Computed values

PbCd$_{4}$Se$_{5}$ (space group Imm2, No. 44), +3.6% [100]/[010] shear strain by HSE06 => average nearest-neighbor distance 2.686 angstrom, minimum first-shell coordination distance d$_{min}$ of Cd 2.652 angstrom, distance from Cd to its farthest first-shell neighbor 2.714 angstrom
RuPtCoNi$_{5}$ (space group P4/mmm, No. 123) by HSE06 => electronic DOS in a window of about ±0.2 eV centered on the Fermi energy 0.381 states/eV per atom, electron spin polarization in an energy window around E$_{F}$ -58.24 %, largest single-site spin moment (m$_{max}$) 2.449 μB
DyTi2Co2 (space group I4/mmm), +1.5% uniaxial strain along [100] by LDA+U => electronic DOS in a window of about ±0.2 eV centered on the Fermi energy 0.845 states/eV per atom, electron spin polarization in an energy window around E$_{F}$ -6.74 %, largest single-site spin moment (m$_{max}$) 5.000 μB
NiGa2S4 (space group C2/m), -4.5% uniaxial strain along [010] by rVV10 => maximum zone-centre phonon frequency ω$_{max}$ of the modelled cell 402.8 cm-1, largest single-site spin moment (m$_{max}$) 1.167 μB, strain energy E$_{s}$ 14.56 meV/atom, uniaxial stress (tension positive) -5.216 GPa
wurtzite CdSe (space group P63mc), +1.12% shear strain between [1-100] and [0001] by PBEsol (remark: without LO-TO splitting) => highest phonon wavenumber at q = 0 (without LO–TO splitting) 184 cm-1
NiPd$_{2}$Zn (space group Fm$\bar{3}$m, No. 225) by PBEsol => ΔH$_{f}$ -0.26 eV atom⁻¹
ordered Ba$_{0.75}$Ca$_{0.25}$Se (space group Cmmm, No. 65) by LDA => elastic Debye temperature θ$_{D}$ 237.2 K
Mg$_{2}$Y$_{6}$Ga$_{3}$Si (space group I4mm, No. 107) by r2SCAN+D3(BJ)-ATM => ΔH$_{f}$ -0.48 eV atom⁻¹
LaPt$_{2}$Cu$_{2}$ (space group P4/mmm, No. 123) by PBEsol => bulk modulus B$_{0}$ 132 GPa
Al$_{4}$O$_{4}$I$_{3}$Br (space group Cm, No. 8) by r2SCAN+D3(BJ) => atomic volume 19.0 A^3/atom
Ag$_{2}$Zn (space group I4/mmm, No. 139), +1.2% biaxial strain parallel to (100) by M11-L => electronic DOS in a window of about ±0.2 eV centered on the Fermi energy 0.289 states/eV per atom, avg. Fermi velocity v$_{F}$ 11.31 10⁵ m/s
LaNi$_{2}$Al$_{3}$ (space group P6/mmm, No. 191) by r2SCAN => ΔH$_{f}$ -0.61 eV atom⁻¹
In$_{3}$AuP$_{4}$ (space group I$\bar{4}$2m, No. 121) by r2SCAN+SOC => ΔH$_{f}$ -0.13 eV atom⁻¹
Ga$_{3}$Al$_{2}$AsSb$_{4}$ (space group Imm2, No. 44), under uniaxial strain of +0.75% in the [010] direction by evGW0@r2SCAN => calculated direct band gap 1.158 eV
BaSrSn$_{2}$Te$_{4}$ (space group P2/m, No. 10) by GW (G0W0@HSE06) => calculated energy band gap 1.90 eV
Ca$_{2}$Mg$_{3}$Cu (space group R$\bar{3}$m, No. 166) by r2SCAN => product of resistivity and electron mean free path along the c direction 14.23 10⁻¹⁶ Ω m²